Calculated properties

formula; space group; system; functional; result
trigonal Ga3Al3N4Sb2; P3m1; 4 GPa; rev-vdW-DF2; "unit-cell edge length a 3.108 angstrom; unit cell dimension c 21.41 angstrom; theoretical density 5.466 g/cm3; average nearest-neighbor distance 2.134 angstrom; shortest bond length from Sb to its first coordination sphere 2.731 angstrom; longest Sb bond length in the first coordination shell 3.266 angstrom"
tetragonal Si2CGe; P-4m2; -; DFT (PBE); "unit-cell edge length a 3.450 angstrom; unit cell dimension c 5.135 angstrom; theoretical density 3.825 g/cm3; average nearest-neighbor distance 2.079 angstrom"